First-principles data

At the HSE06 level, Ta3W2N5 (P-6m2, hexagonal) shows a calculated band gap of 0.00 eV.
According to PET-OMat-S (machine-learned potential), Cu3AuAg (C2/c, monoclinic) has a bulk modulus of 126 GPa.
According to LDA, SrMgGe (Pnma, orthorhombic) has a calculated band gap of 0.00 eV.
At the HSE06 level, MgCdHg3O5 (P1, triclinic) (remark: doubtful: it includes the strain energy of another functional's geometry) shows an energy of mixing from MgCd4O5 and MgHg4O5 in the I-4 structure of 1.604 meV/atom.
According to PBEsol, Ga4PAs2N (Amm2, orthorhombic) has a density of states within about 0.2 eV of the Fermi level of 0.108 states/eV per atom.
At the rVV10 level, La4Se3SAt4 (Cm, monoclinic) shows a hole mass (harmonic mean over directions) of 0.550 m_e, a shear modulus (Hill average) of 9.78 GPa, a Young's modulus (Hill average) of 26.08 GPa, a highest zone-centre vibration of the computed cell of 231.6 cm⁻¹, an energy of mixing from LaSAt and LaSeAt in the R-3m structure of 5.175 meV/atom and a Poisson's ratio (Hill average) of 0.333.
At the PET-MAD-S 1.6 (machine-learned potential) level, wurtzite magnesium telluride (-3% uniaxial strain along [11-20]) shows a lowest optical phonon at the zone centre (negative if imaginary) of 39.52 cm⁻¹.
At the rev-vdW-DF2 level, Sc4InN5 (Immm) (remark: doubtful: it includes the strain energy of another functional's geometry) shows a formation energy of -1.64 eV/atom.
According to r2SCAN, Na3MnH6 (R-3, rhombohedral) has a volume of 10.6 Å³/atom.
According to PBEsol, CdZn3O4 (Amm2, orthorhombic) (remark: doubtful: the gap is so narrow that the bands may be inverted) has an electron effective mass of 0.09 m_e.
According to MACE-MPA-0 (machine-learned potential), BaSr4N2Se2 (C2/m, monoclinic) has a volume of 28.2 Å³/atom.
At the HSE06 level, Zr2MoCu (P4/mmm, tetragonal) shows a calculated band gap of 0.00 eV.
According to HSE06, Rb4Li2BiSb (Amm2, orthorhombic) (-1.5% uniaxial strain along [001]) has a lowest optical phonon at the zone centre (negative if imaginary) of 41.02 cm⁻¹.
At the PBEsol level, ZrTi2O (Cmmm, orthorhombic) shows a formation energy of -1.52 eV/atom.
At the HSE06 level, Rh3Zn (P63/mmc, hexagonal) (on the lattice of Cu3Zn) shows a calculated band gap of 0.00 eV.
At the CHGNet 0.3.0 (machine-learned potential) level, TeSnO4 (P213) shows a lowest optical phonon at the zone centre (negative if imaginary) of -116.0 cm⁻¹.
According to PBEsol+D3(BJ), zinc monosulfide (ZnS) (P3m1, trigonal) (-1% biaxial strain in the (10-10) plane) has a calculated band gap of 1.99 eV. When ZnS (sphalerite, F-43m) is measured, the band gap is 3.8 eV (p-type).
According to MN15-L, MgZr3N (Pmmm, orthorhombic) (-1.2% uniaxial strain along [100]) has a density of states within about 0.2 eV of the Fermi level of 0.571 states/eV per atom.
At the optB88-vdW level, Al3PAsSb (C222, orthorhombic) (-3% uniaxial strain along [010]) shows a calculated band gap of 1.08 eV.
At the HSE06 level, Sr2Au3Si (Pmm2, orthorhombic) shows a volume of 25.1 Å³/atom.
At the LDA level, ScCo2In (Fm-3m) shows a density of states within about 0.2 eV of the Fermi level of 0.477 states/eV per atom and a mean Fermi velocity of 2.792 10⁵ m/s.
At the HSE06 level, AlPS2TeSe (P1, triclinic) shows a calculated smallest direct gap of 2.314 eV.
At the HSE06 level, LaTiTaO6 (P-31c) (+0.5% biaxial strain in the (0001) plane) shows a calculated smallest direct gap of 5.260 eV.
According to SG4, NiB4 (R-3m, rhombohedral) (+2% biaxial strain in the (0001) plane) has a density of states within about 0.2 eV of the Fermi level of 0.180 states/eV per atom, an energy relative to the unstrained cell of 7.275 meV/atom and a mean in-plane stress, positive in tension of 8.074 GPa.